Computed values

C14 Os₂Y / r²SCAN (remark: not checked against measurements; the lattice has imaginary phonons at 295 K in one or more functionals) / Fermi surface area summed over both spins 29.1 Å⁻² / mean Fermi velocity 3.53 ×10⁵ m/s / density of states at the Fermi level 1.07 states/(eV atom)